Crystal, Symmetry, Case, Method, Remark, Result
tetragonal VMoN, P4/nmm, on the lattice of TaMoN, WC, -, calculated bandgap energy 0.0 eV
monoclinic Ba3CdSn2O8, Pm, -, HSE, doubtful: it includes the strain energy of another functional's geometry, mixing energy relative to Ba2SnO4 and Cd2SnO4 in the Pbam structure 12.88 meV per atom
cubic HgAt, F-43m, -, r²SCAN, -, calculated bandgap energy 0.0 eV
Mg2Ta2O7, Fd-3m, -, GGA-PBEsol, -, formation energy from the elements -2.7 eV per atom